one Ar atom on free-standing monolayer h-BN with a four-atom hole (one N and its three neighbours) whose 6 rim atoms are replaced by O (at the transition state for passing through) was studied in r²SCAN+rVV10, where its theoretical Γ-point band gap (68-atom sheet supercell) equals 5.37 eV.
Within HSE06-D3(BJ) on r²SCAN+rVV10 geometries, one Ne atom on unsupported pristine monolayer MoSe2 in the 1H phase (in its well within the opening) is found to have a theoretical Γ-point band gap (81-atom sheet supercell) of 1.23 eV.
one HF molecule on free-standing monolayer h-BN with a triangular nine-atom hole (six B and three N) whose 9 rim atoms each carry one H (at the transition state for passing through) was studied in HSE06-D3(BJ) on r²SCAN+rVV10 geometries (remark: a lower path may be missing), where its theoretical Γ-point band gap (96-atom sheet supercell) equals 5.19 eV.
Within HSE06-D3(BJ) on r²SCAN+rVV10 geometries, one H2 molecule on free-standing monolayer 1H-WS2 with one S vacancy in the upper face (dissociated and chemisorbed) (remark: one such state, which may not be the lowest) is found to have a theoretical Γ-point band gap (80-atom sheet supercell) of 1.78 eV.
Within r²SCAN+rVV10, one F atom on free-standing monolayer h-BN with a divacancy (where it lands) (remark: bonds of the sheet break open) is found to have a theoretical Γ-point band gap (70-atom sheet supercell) of 1.91 eV.
an isolated Ar atom on a suspended pristine bilayer of hexagonal SiO2 (in its physisorption well) was studied in HSE06-D3(BJ) on r²SCAN+rVV10 geometries, where its theoretical Γ-point band gap (84-atom sheet supercell) equals 7.34 eV.
one Ar atom on free-standing monolayer 1H-WS2 with one S vacancy in the upper face (in its physisorption well on the upper side) was studied in HSE06-D3(BJ) on r²SCAN+rVV10 geometries, where its theoretical Γ-point band gap (80-atom sheet supercell) equals 1.93 eV.
Within r²SCAN+rVV10, a single bromine atom on an unsupported h-BN monolayer missing one boron atom (at the transition state for passing through) is found to have a theoretical Γ-point band gap (71-atom sheet supercell) of 1.74 eV.
a single H2 molecule on a pristine freestanding hexagonal SiO2 bilayer (in its physisorption well) was studied in HSE06-D3(BJ) on r²SCAN+rVV10 geometries, where its theoretical Γ-point band gap (84-atom sheet supercell) equals 7.35 eV.
one N atom on unsupported pristine monolayer WS2 in the 1H phase (at its deepest site) was studied in r²SCAN+rVV10 (remark: a lower state that displaces an atom of the sheet isn't counted), where its theoretical Γ-point band gap (81-atom sheet supercell) equals 1.47 eV.
one Ne atom on free-standing pristine monolayer h-BN (in its physisorption well) was studied in HSE06-D3(BJ) on r²SCAN+rVV10 geometries, where its theoretical Γ-point band gap (72-atom sheet supercell) equals 5.64 eV.
Within HSE06-D3(BJ) on r²SCAN+rVV10 geometries, one Ar atom on free-standing monolayer 1H-MoS2 with one Mo vacancy (in its physisorption well) is found to have a theoretical Γ-point band gap (80-atom sheet supercell) of 0.90 eV.
Within HSE06-D3(BJ) on r²SCAN+rVV10 geometries, one H2 molecule on free-standing pristine monolayer InSe (in its physisorption well) is found to have a theoretical Γ-point band gap (64-atom sheet supercell) of 2.51 eV.
a single carbon atom on an unsupported h-BN monolayer missing one boron atom (where it lands) was studied in r²SCAN+rVV10, where its theoretical Γ-point band gap (71-atom sheet supercell) equals 1.78 eV.
Within r²SCAN+rVV10, one He atom on unsupported pristine monolayer WS2 in the 1H phase (at the transition state for passing through) is found to have a theoretical Γ-point band gap (81-atom sheet supercell) of 0.85 eV.
one B atom on free-standing monolayer h-BN with a single N vacancy (the relaxed defect's two sides differ, and one is called the upper, at the transition state for passing through) was studied in HSE06-D3(BJ) on r²SCAN+rVV10 geometries (remark: changing places with one of the sheet's atoms may be far easier), where its theoretical Γ-point band gap (71-atom sheet supercell) equals 2.86 eV.
an isolated H atom on a suspended pristine bilayer of hexagonal SiO2 (at the transition state for passing through) was studied in r²SCAN+rVV10, where its theoretical Γ-point band gap (84-atom sheet supercell) equals 4.56 eV.
one He atom on free-standing monolayer h-BN with a four-atom hole (one N and its three neighbours) whose 6 rim atoms each carry one H (at the transition state for passing through) was studied in HSE06-D3(BJ) on r²SCAN+rVV10 geometries, where its theoretical Γ-point band gap (74-atom sheet supercell) equals 5.60 eV.
one Xe atom on free-standing monolayer h-BN with a six-atom hole (one ring) whose 6 rim atoms each carry one H (in its physisorption well) was studied in HSE06-D3(BJ) on r²SCAN+rVV10 geometries, where its theoretical Γ-point band gap (72-atom sheet supercell) equals 5.68 eV.
one N2 molecule on free-standing monolayer 1H-MoS2 with one S vacancy in the upper face (chemisorbed) was studied in r²SCAN+rVV10 (remark: one such state, which may not be the lowest), where its theoretical Γ-point band gap (80-atom sheet supercell) equals 1.31 eV.
one Ne atom on free-standing monolayer 1T-HfS2 with one S vacancy in the upper face (at the transition state for passing through) was studied in r²SCAN+rVV10, where its theoretical Γ-point band gap (47-atom sheet supercell) equals 0.20 eV.
Within r²SCAN+rVV10, one H atom on free-standing monolayer h-BN with a four-atom hole (one N and its three neighbours) whose 6 rim atoms are replaced by O (where it lands) is found to have a theoretical Γ-point band gap (68-atom sheet supercell) of 4.55 eV.
an isolated S atom on a suspended pristine bilayer of hexagonal SiO2 (at the transition state for passing through) was studied in r²SCAN+rVV10, where its theoretical Γ-point band gap (84-atom sheet supercell) equals 1.71 eV.
Within r²SCAN+rVV10, one N atom on unsupported pristine monolayer MoS2 in the 1H phase (where it lands) is found to have a theoretical Γ-point band gap (81-atom sheet supercell) of 0.72 eV.